First-principles data

Q: What does HISS give for the indium–vacancy pair (V_Si–In_Si) in c-Si (net spin 2 μB at charge -1 and 1 μB at charge -2) (remark: it has rearranged away from the named sites; the spin is unsure; such values missed their lab check)?
A: The emission FWHM at 0 K for hole capture in charge state -2 is 0.05 eV.

Task: estimate the optB88-vdW//rev-vdW-DF2 result for the reaction MoO(acac)2* → MoO(acac)* + acac* on Mo(110) (acac: acetylacetonate) (remark: the same calculation in rev-vdW-DF2 missed its lab check; the barrier may be far too high, as the path may not begin at the reactant's lowest pose).
Answer: activation energy from the adsorbed reactant 0.38 eV

Q: What does RPBE//r2SCAN+rVV10 give for the reaction Hf* + 4 F* + 3 CH4(g) → Hf vacancy + HfF(CH3)3(g) + 3 HF(g) at a top Hf atom (originally bonded to 6 F) on amorphous-phase HfF4 (1.39 nm² cell) (remark: r2SCAN+rVV10 missed its lab check on which materials etch; one site of one small amorphous model)?
A: The net reaction energy per atom removed is 7.72 eV.

Task: estimate the DD-RSH-CAM result for H on O's site in HfO2 [Pca21] (on the 4a site with 4 Hf + 3 O neighbours at a mean 2.33 Å) (remark: this charge state isn't settled).
Answer: nearest-neighbour H–Hf distance, charge state -3 1.98 Å and displacement of H from the lattice site in charge state -3 1.50 Å

Q: What does DD-RSH-CAM give for molybdenum at an interstitial site in wurtzite CdSe (remark: a lower state may be missing; this method missed its lab check on levels)?
A: The zero-phonon line for electron capture in charge state +3 is 1.11 eV, the E_rel (e⁻ capture at q = +3) is 0.59 eV, the average vibrational quantum for electron capture by a centre of charge +3 is 16 meV, the lower limit of the Huang-Rhys parameter for electron capture at q = +3 is 37.6, the classical ΔEb for nonradiative electron capture at charge +3 is 0.11 eV and the luminescence band maximum for radiative capture of an electron by the defect with charge +3 is 0.52 eV.

Task: estimate the HSE06 on r2SCAN geometries result for H-doped β-Ga2O3 (C2/m, 1.67% of O sites substituted, 9.5×10²⁰ cm⁻³) (periodic array of neutral dopants, site beside 3 Ga (1 of them tetrahedral), at the undoped r2SCAN lattice, site symmetry m, no spin-orbit coupling) (remark: this method missed its lab check; another form is close in energy, and other methods may prefer it).
Answer: conduction-electron optical mass m_opt 0.491 m_0 and ωp (unscreened) 1.64 eV

Task: estimate the r²SCAN result for Na_i in Si-rich a-SiN:H with 13 at.% H (Fermi level at mid-gap) (remark: not checked against measurements; the glass is a bond-switching model).
Answer: equilibrium charge state 1 e

Task: estimate the transition-state theory on ωB97M-V//r2SCAN+rVV10 result for tricarbonyl(2,3-dimethylbutadiene)ruthenium adsorbed on a full inhibitor layer of butylphosphonic acid (bound by BuPO3H2 + OH* → PC4H10O3* + H2O; 3.4 per nm²), less one molecule per cell, on amorphous SiO2 with 4.1 OH per 100 Å² of surface (1.45 nm² cell) (remark: not checked against measurements; one patch of a glass that a learned potential made; the slab has a lower form; with estimated vibrations).
Answer: Arrhenius activation energy Ea,des for desorption of the intact molecule, T = 250 °C 0.82 eV, decadic logarithm of the molecular desorption rate constant in s⁻¹ at 150 °C 8.7, decadic logarithm of the molecular desorption rate constant in s⁻¹ at 250 °C 10.6 and decadic logarithm of the molecular desorption rate constant in s⁻¹ at 350 °C 11.8